Hf3Si2O10 (space group R-3m) | DFT-r2SCAN | volumetric mass density: 8.726 g/cm³ | average nearest-neighbour interatomic distance: 1.964 Å | unit-cell edge length a: 3.538 Å | c-axis length: 39.59 Å | Si-site bond length averaged over the 8 nearest neighbours: 2.015 Å
UIr2 (space group Fd-3m) | DFT-r2SCAN | magnetic moment per atom: 0.70 μB per atom
Cu2Ni3Co (space group P3m1), +1.2% uniaxial strain along [11-20] | DFT-PBEsol | volume: 10.7 Å3/atom
AlSiO3 (space group P-31m), +0.5% biaxial strain in the (0001) plane | GW (G0W0@r2SCAN) | calculated energy gap: 8.05 eV
Ta3VNi2 (space group Fmm2) | DFT-r2SCAN | density of electronic states g(E) within roughly 0.2 eV on either side of the Fermi level: 0.946 states/eV per atom
C8H6Cl4 (space group P-1), on the lattice of C8H6Br4 | HSE06+D3(BJ) (remark: doubtful) | directional harmonic mean hole mass ⟨1/mh*⟩⁻¹: 3.714 m₀
double perovskite NbLaCa2O6 | MACE-MPA-0 (machine-learned potential) | formation energy per atom: -3.17 eV per atom
Hf3Cu2Si4 (space group C2/m) | OFR2 | density of electronic states g(E) within roughly 0.2 eV on either side of the Fermi level: 0.234 states/eV per atom